Computed values

GGA-PBEsol run on Sc4InN5 in I4/m finished: average volume per atom = 11.5 Å³/atom